{"formula": "Al2CuTi", "sg": "P1, triclinic", "case": "neutral Cu(Al) (next to 9 Al and 3 Cu), 36 atoms/cell", "xc": "rev-vdW-DF2", "density of states within about 0.4 eV of the Fermi level [states/eV per atom]": 0.669}
{"formula": "ScAsTe", "sg": "P4/nmm, tetragonal", "xc": "PET-MAD-S 1.6 (machine-learned potential)", "remark": "without LO-TO splitting", "highest zone-center phonon [cm-1]": 199}
{"formula": "Ga4Ti2La", "case": "film with its surfaces parallel to the (100) planes, ca. 14 Å thick, in the ordered crystal's own setting, outermost Ga sites occupied by In", "xc": "DFT (PBEsol)", "work function [eV]": 4.16}
{"formula": "Hf3RhCo2", "sg": "P4/mmm", "xc": "DFT (PBEsol)", "bulk modulus [GPa]": 167}
{"formula": "CuCd2P2O8(001) slab", "sg": "P-1, triclinic", "case": "19.5 Å thick layer", "xc": "SevenNet-l3i5 (machine-learned potential)", "surface energy [J/m2]": 0.33}
{"formula": "AlSc6Mg5", "sg": "Cmmm, orthorhombic", "case": "Zn(Mg) (next to 6 Mg and 8 Sc), 1/15 substitution", "xc": "HISS", "density of states within about 0.4 eV of the Fermi level [states/eV per atom]": 0.644}
{"formula": "AlPtCa", "sg": "Pbcm, orthorhombic", "case": "neutral Pt(Al), relative to the pure elements, supercell of 24 atoms", "xc": "optB88-vdW", "remark": "doubtful: it includes the strain energy of another functional's geometry", "formation energy [eV]": 0.28}
{"formula": "BaTeI", "sg": "Immm", "case": "(010) surface, 13.0 Å film", "xc": "HSE06 hybrid DFT", "surface energy [J/m2]": 0.09}
{"formula": "Ba3Sb2P", "sg": "P-62m, hexagonal", "case": "neutral V(P), 36 atoms/cell", "xc": "MVS", "remark": "doubtful: the moment doesn't fit the electron count, so bands are partly filled on this k-mesh", "net spin moment of the cell [μB]": 0.750, "largest spin moment on one atom [μB]": 0.018}
{"formula": "beta-Y2Si2O7", "sg": "C2/m, monoclinic", "case": "Cd(Si), 1/6 substitution", "xc": "r2SCAN meta-GGA", "net spin moment of the cell [μB]": 2, "largest spin moment on one atom [μB]": 0.745}
{"formula": "YbOBr", "sg": "P4/nmm, tetragonal", "case": "nanosheet, layer number N = 1", "xc": "sX-LDA", "cleavage energy [J/m2]": 0.11}
{"formula": "Al4ZnTi5", "sg": "P4/mmm, tetragonal", "xc": "OFR2", "density of states within about 0.4 eV of the Fermi level [states/eV per atom]": 0.874}